DFT results

formula	case	functional	remark	result
amorphous InGaZnO4 of low density (5.24 g/cm³)	O atom (bonded to 1 In, 1 Ga and 1 Zn; 2.97 Å from the defect) at an O vacancy holding one H (charge +1; as H on metal; the missing O was bonded to 2 Ga and 1 Zn; nearest metals Ga at 1.7 Å, Zn at 1.8 Å, Ga at 2.8 Å, Zn at 3.4 Å and Ga at 3.7 Å)	r²SCAN	such values missed their lab check; a learned potential made the glass; the structure isn't a minimum in HSE06; includes a lasting rearrangement of the glass	¹⁷O quadrupolar coupling constant C_Q 6.28 MHz; EFG tensor asymmetry 0.38
amorphous phase of In-Ga-Zn-O with 2:1:2 cation stoichiometry	O atom (bonded to 2 Ga and 2 Zn at 1.84 to 2.29 Å), quenched sample no. 4, free of defects	HSE06 on r²SCAN geometries	such values missed their lab check; a learned potential made the glass	¹⁷O quadrupolar coupling constant C_Q 3.26 MHz
amorphous phase of In-Ga-Zn-O with 1:4:1 cation stoichiometry	O atom (bonded to 1 In and 3 Ga; 3.87 Å from the defect) at an O vacancy (charge +2; the missing O was bonded to 3 Ga; nearest metals Ga at 2.0 Å, Ga at 2.1 Å, Ga at 2.2 Å, Ga at 2.9 Å and Ga at 3.5 Å)	LAK on r²SCAN geometries	such values missed their lab check; a learned potential made the glass; includes a lasting rearrangement of the glass; the sign means little, as η is near 1	¹⁷O quadrupolar coupling constant C_Q 1.99 MHz
amorphous phase of In-Ga-Zn-O with 1:2:1 cation stoichiometry	O atom (bonded to 2 Ga and 1 Zn at 1.83 to 2.02 Å), quenched sample no. 2, free of defects	r²SCAN	such values missed their lab check; a learned potential made the glass	¹⁷O quadrupolar coupling constant C_Q 4.59 MHz; EFG tensor asymmetry 0.26
amorphous phase of In-Ga-Zn-O with 1:1:2 cation stoichiometry	O atom (bonded to 2 In, 1 Ga and 1 Zn at 1.86 to 2.26 Å), quenched sample no. 6, free of defects	HSE06 on r²SCAN geometries	such values missed their lab check; a learned potential made the glass	¹⁷O quadrupolar coupling constant C_Q -2.55 MHz
amorphous phase of In-Ga-Zn-O with 2:1:1 cation stoichiometry	O atom (bonded to 1 In, 1 Ga and 1 Zn; to 2 In, 1 Ga and 1 Zn without the defect; 3.12 Å from the defect) at interstitial H (charge -1; as a hydroxyl; nearest metals Ga at 2.4 Å, Ga at 2.7 Å, In at 2.7 Å, Ga at 2.8 Å and Ga at 3.1 Å)	r²SCAN	such values missed their lab check; a learned potential made the glass; the structure isn't a minimum in HSE06; it may ionize in a larger cell; metals trap two of the electrons, and in HSE06 such forms are almost never as stable as charge +1; the sign means little, as η is near 1	¹⁷O quadrupolar coupling constant C_Q 4.05 MHz; EFG tensor asymmetry 0.95
amorphous In-Ga mixed oxide with a molar In-to-Ga ratio of 1:1	O atom (bonded to 2 In and 1 Ga; 3.66 Å from the defect) at interstitial H (charge +1; as a hydroxyl; nearest metals Ga at 2.5 Å, Ga at 2.6 Å, In at 2.7 Å, In at 3.0 Å and In at 3.0 Å)	r²SCAN	such values missed their lab check; a learned potential made the glass	¹⁷O quadrupolar coupling constant C_Q 4.69 MHz; EFG tensor asymmetry 0.87
amorphous phase of In-Ga-Zn-O with 3:1:2 cation stoichiometry	O atom (bonded to 2 Ga and 2 Zn; 3.14 Å from the defect) at an O vacancy holding two H (charge +2; as one H on metal and a hydroxyl; the missing O was bonded to 2 In and 1 Ga; nearest metals In at 2.1 Å, In at 2.4 Å, Ga at 2.4 Å, Ga at 3.2 Å and Zn at 3.5 Å)	r²SCAN	such values missed their lab check; a learned potential made the glass	¹⁷O quadrupolar coupling constant C_Q -3.07 MHz; EFG tensor asymmetry 0.59
amorphous In-Ga-Zn oxide (In:Ga:Zn = 2:1:3)	O atom (bonded to 2 In and 2 Zn at 2.01 to 2.23 Å) (the lower in coupling of 2 such), defect-free, quenched sample 2	HSE06 on r²SCAN geometries	such values missed their lab check; a learned potential made the glass	¹⁷O quadrupolar coupling constant C_Q 2.76 MHz
amorphous In-Zn mixed oxide with a molar In-to-Zn ratio of 1:1	O atom (bonded to 1 In and 2 Zn; 3.58 Å from the defect) at an O vacancy holding one H (charge -1; as H on metal; the missing O was bonded to 1 In and 3 Zn; nearest metals Zn at 1.8 Å, Zn at 2.1 Å, In at 2.2 Å, Zn at 2.4 Å and Zn at 3.3 Å)	LAK on r²SCAN geometries	such values missed their lab check; a learned potential made the glass; it may ionize in a larger cell; metals trap two of the electrons, and in HSE06 such forms are almost never as stable as charge +1	¹⁷O quadrupolar coupling constant C_Q 2.57 MHz
amorphous phase of In-Ga-Zn-O with 5:1:6 cation stoichiometry	O atom (bonded to 4 In; 2.48 Å from the defect) at an O vacancy (charge +2; the missing O was bonded to 4 In; nearest metals In at 1.8 Å, In at 2.2 Å, In at 2.2 Å, In at 2.8 Å and In at 3.6 Å)	r²SCAN	such values missed their lab check; a learned potential made the glass; includes a lasting rearrangement of the glass	¹⁷O quadrupolar coupling constant C_Q 2.99 MHz; EFG tensor asymmetry 0.88
amorphous phase of In-Ga-Zn-O with 4:2:3 cation stoichiometry	O atom (bonded to 2 In and 1 Ga at 1.84 to 2.20 Å), quenched sample no. 1, free of defects	r²SCAN with semicore states	such values missed their lab check; a learned potential made the glass	¹⁷O quadrupolar coupling constant C_Q 5.43 MHz
amorphous Ga2O3 (a-Ga2O3)	O atom (bonded to 3 Ga; 3.46 Å from the defect) at interstitial H (charge -1; as a hydroxyl; nearest metals Ga at 2.4 Å, Ga at 2.7 Å, Ga at 2.8 Å, Ga at 2.9 Å and Ga at 3.1 Å)	r²SCAN	such values missed their lab check; a learned potential made the glass; metals trap two of the electrons, and in HSE06 such forms are almost never as stable as charge +1	¹⁷O quadrupolar coupling constant C_Q 4.19 MHz; EFG tensor asymmetry 0.45
amorphous In-Ga-Zn oxide (In:Ga:Zn = 4:1:1)	O atom (bonded to 3 In and 1 Zn at 2.01 to 2.27 Å), defect-free, quenched sample 3	r²SCAN with semicore states	such values missed their lab check; a learned potential made the glass	¹⁷O quadrupolar coupling constant C_Q 2.77 MHz
amorphous In-Ga oxide (In:Ga = 2:1)	O atom (bonded to 2 In and 2 Ga at 1.86 to 2.49 Å), defect-free, quenched sample 1	HSE06 on r²SCAN geometries	such values missed their lab check; a learned potential made the glass; the sign means little, as η is near 1	¹⁷O quadrupolar coupling constant C_Q 4.26 MHz
amorphous In-Ga mixed oxide with a molar In-to-Ga ratio of 3:1	O atom (bonded to 3 In and 1 Ga; to 2 In and 1 Ga without the defect; 2.06 Å from the defect) at an O vacancy (charge +2; the missing O was bonded to 2 In and 2 Ga; nearest metals In at 2.2 Å, Ga at 2.4 Å, In at 2.5 Å, Ga at 2.6 Å and Ga at 3.4 Å)	LAK on r²SCAN geometries	such values missed their lab check; a learned potential made the glass; includes a lasting rearrangement of the glass	¹⁷O quadrupolar coupling constant C_Q 3.38 MHz
amorphous phase of In-Ga-Zn-O with 2:2:1 cation stoichiometry	O atom (bonded to 1 In and 2 Ga; 1.77 Å from the defect) at interstitial H (charge -1; as a hydroxyl; nearest metals Ga at 2.3 Å, In at 2.4 Å, In at 2.4 Å, Zn at 2.5 Å and Ga at 2.5 Å)	r²SCAN	such values missed their lab check; a learned potential made the glass; it may ionize in a larger cell; metals trap two of the electrons, and in HSE06 such forms are almost never as stable as charge +1	¹⁷O quadrupolar coupling constant C_Q 4.96 MHz; EFG tensor asymmetry 0.54
amorphous In-Zn mixed oxide with a molar In-to-Zn ratio of 1:3	O atom (bonded to 1 In and 3 Zn; 3.30 Å from the defect) at an O vacancy (charge 0; the missing O was bonded to 1 In and 3 Zn; nearest metals Zn at 1.7 Å, In at 1.9 Å, Zn at 2.1 Å, Zn at 2.4 Å and Zn at 3.2 Å)	LAK on r²SCAN geometries	such values missed their lab check; a learned potential made the glass; it may ionize in a larger cell	¹⁷O quadrupolar coupling constant C_Q -2.37 MHz
amorphous In2O3	O atom (bonded to 4 In; to 3 In without the defect; 3.02 Å from the defect) at interstitial H (charge -1; as H on metal; nearest metals In at 1.9 Å, In at 2.0 Å, In at 2.9 Å, In at 3.1 Å and In at 3.1 Å)	LAK on r²SCAN geometries	such values missed their lab check; a learned potential made the glass; usually not the lowest form at this charge	¹⁷O quadrupolar coupling constant C_Q -2.49 MHz
amorphous phase of In-Ga-Zn-O with 1:3:2 cation stoichiometry	O atom (neighbours Ga at 1.87 Å (which has 4 O), Ga at 1.89 Å (6 O), In at 2.11 Å (5 O); 2.99 Å from the defect) at an O vacancy holding one H (charge -1; as H on metal; the missing O was bonded to 2 Ga and 1 Zn; nearest metals Zn at 1.9 Å, Ga at 2.0 Å, Ga at 2.7 Å, Ga at 3.2 Å and In at 3.4 Å)	HSE06 on r²SCAN geometries	such values missed their lab check; a learned potential made the glass; metals trap two of the electrons, and in HSE06 such forms are almost never as stable as charge +1	¹⁷O quadrupolar coupling constant C_Q 5.16 MHz; EFG tensor asymmetry 0.22
amorphous Ga-Zn oxide (Ga:Zn = 1:5)	O atom (bonded to 1 Ga and 3 Zn; 3.76 Å from the defect) at interstitial H (charge -1; as a hydroxyl; nearest metals Zn at 2.5 Å, Zn at 2.5 Å, Zn at 2.6 Å, Zn at 2.6 Å and Zn at 3.1 Å)	LAK on r²SCAN geometries	such values missed their lab check; a learned potential made the glass; metals trap two of the electrons, and in HSE06 such forms are almost never as stable as charge +1; includes a lasting rearrangement of the glass	¹⁷O quadrupolar coupling constant C_Q 1.61 MHz
amorphous phase of In-Ga-Zn-O with 3:2:1 cation stoichiometry	O atom (bonded to 3 In and 1 Zn; 3.38 Å from the defect) at an O vacancy holding one H (charge -1; as H on metal; the missing O was bonded to 3 In and 1 Ga; nearest metals Ga at 1.6 Å, In at 1.7 Å, In at 2.3 Å, In at 2.5 Å and Ga at 3.7 Å)	LAK on r²SCAN geometries	such values missed their lab check; a learned potential made the glass; it may ionize in a larger cell; metals trap two of the electrons, and in HSE06 such forms are almost never as stable as charge +1	¹⁷O quadrupolar coupling constant C_Q -2.10 MHz